DFT results

1. α-cristobalite SiO2(101) with 4.9 single silanols per nm², reaction In-O-H* + GaMe3 → In-O-GaMe2* + CH4 (next cycle's ligand exchange; following O-H* + InMe3 → O-InMe2* + CH4 and then O-InMe2* + H2O → O-InMe(OH)* + CH4 and then O-InMe(OH)* + H2O → O-In(OH)2* + CH4; the grafted In is bonded to one O and one OH of the surface), 1.63 nm² cell: HSE06-D3(BJ)//r²SCAN+rVV10 (remark: not checked against measurements; the starting surface has a lower form) binding energy of the reactant to the surface (negative if bound) -0.97 eV, E_rxn (non-interacting reactants to non-interacting products) -1.21 eV, net energy change from isolated reactants to isolated products at the most favorable site examined -1.39 eV, ΔE (separated reactants → adsorbed products, before desorption) -1.39 eV, energy of desorption of the volatile reaction product 0.18 eV
2. otherwise hydrogen-covered silicon (110) surface, reaction PH3(g) → PH2* + H* (dissociative adsorption) at two top atoms that face each other across a trough (bare Si and bare Si), surface supercell of 1.25 nm²: HSE06-D3(BJ)//r²SCAN+rVV10 (remark: not checked against measurements) E_ads of the unreacted molecule (negative = bound) -1.17 eV, energy change on going from the separated reactants to the product -2.63 eV
3. Ge(100)-(2×1) with each dimer carrying SH on one atom and H on the other, SH always on the same side of the row, reaction S-H* + TiCl4 → S-TiCl3* + HCl (first ligand exchange), surface supercell of 1.28 nm²: r²SCAN+rVV10 (remark: not checked against measurements) E_ads of the unreacted molecule (negative = bound) -0.48 eV, reaction energy with both reactants and products at infinite separation 0.26 eV, reaction energy for the lowest-energy site found, between separated reactants and separated products 0.15 eV, reaction energy ΔE, separated reactants → adsorbed products (before desorption) 0.23 eV, desorption energy of the volatile product 0.02 eV